Computed values

ZrAgGe2 (P4/nmm) by hybrid DFT (HSE06) -> bulk modulus 116 GPa
YScIn2N4 (P4mm) by DFT-PBEsol -> bulk modulus 178 GPa
InAl2As2P (Pm) by SevenNet-0+D3(BJ) (machine-learned potential) -> bulk modulus 71 GPa
LaPd2In (R-3m) by DFT-PBEsol -> bulk modulus 83 GPa
Cs2K2H3Br (Pmmm) by DFT (LDA) -> bulk modulus 15 GPa
TiNb3C2P2 (P3m1) by DFT-PBEsol -> bulk modulus 232 GPa
HfZrVN2 (R3m) by PET-OMAD-S (machine-learned potential) -> bulk modulus 213 GPa
MoW2Ru3Ni6 (C2/m) by SevenNet-l3i5 (machine-learned potential) -> bulk modulus 246 GPa
SiSb2Se4 (R-3m) by rev-vdW-DF2 -> bulk modulus 40 GPa
Ti3ZrC2As2 (P3m1) by PET-OMat-S (machine-learned potential) -> bulk modulus 164 GPa
Ni2SnO4 (Fd-3m) by MACE-MPA-0 (machine-learned potential) (remark: not the ground state) -> bulk modulus 173 GPa
Mg3ZnSeTe3 (Pm) by MACE-MPA-0 (machine-learned potential) -> bulk modulus 40 GPa
Ba3Zn2 (P-3m1) by DFT-PBEsol -> bulk modulus 18 GPa
LaAuCu4 (F-43m) by PET-OMat-S (machine-learned potential) -> bulk modulus 97 GPa
Mg3SeTe2 (I-4m2) by DFT-PBEsol -> bulk modulus 40 GPa
Ta5MoPt2 (P-4m2) by EAM (force field) -> bulk modulus 197 GPa
WMoSi2C4 (P3m1) by hybrid DFT (HSE06) -> bulk modulus 248 GPa
A15 Nb3Ir by PET-OMAD-S (machine-learned potential) -> bulk modulus 206 GPa
PdNiIn2 (Fm-3m) by DFT (LDA) -> bulk modulus 153 GPa
LaBiO2S (P3m1) by DFT-PBEsol -> bulk modulus 107 GPa
Ba3Pt2AuAs3 (R32) by hybrid DFT (HSE06) -> bulk modulus 67 GPa
B2NP (R3m) by SevenNet-l3i5 (machine-learned potential) -> bulk modulus 185 GPa
In4PAsBi2 (P-42m) by DFT (r2SCAN) -> bulk modulus 47 GPa
Rb4Se3S (P3m1) by PBE0 -> bulk modulus 13 GPa
MgCu2Ga (P4/mmm) by hybrid DFT (HSE06) -> bulk modulus 85 GPa
GaAl6P3As4 (C2/m) by DFT (r2SCAN) -> bulk modulus 92 GPa
TiSi2O6 (C2) by DFT-PBEsol -> bulk modulus 19 GPa
SrAgAs (P63/mmc) by DFT (r2SCAN) -> bulk modulus 55 GPa
CsAgF5 (C2/m) by PET-MAD-S 1.6 (machine-learned potential) -> bulk modulus 25 GPa
PtPdSi (P4/nmm) by DFT-PBEsol -> bulk modulus 215 GPa
Ti3CoPt2Ge3 (R32) by DFT-PBEsol -> bulk modulus 186 GPa
Pb3CdSe4 (C2/m) by DFT (LDA) -> bulk modulus 62 GPa